- BaSr3Sn4O8 [P1]: DFT-PBEsol mean nearest-neighbour (NN) distance of strontium for a coordination number of 6 2.670 Å